| Formula | Symmetry | Functional | Remark | Enthalpy of formation [eV/atom] | experiment |
|---|---|---|---|---|---|
| Ta₂PdPtGe₂ | Pmc2₁ | SG4 | - | -0.51 | - |
| Fe₅Co₃B₈ | Cm | OFR2 | doubtful: it includes the strain energy of another functional's geometry | -0.35 | - |
| BaPO₃ | Fm3̄m | DFT (PBEsol) | - | -2.02 | - |
| CsClF2 | R-3m | DFT (PBEsol) | - | -1.76 | - |
| Cd4MgS4Te | Imm2 | DFT (PBEsol) | - | -0.71 | - |
| tellurium dioxide (TeO₂) | P4̄2₁m | RPA@r²SCAN | - | -1.08 | TeO2 (P41212): formation enthalpy -322.4 kJ/mol (298 K) |
| Ti2NbB4 | Immm | DFT-LDA | - | -0.96 | - |
| ScInS₂ | R3m | LAK | - | -1.57 | - |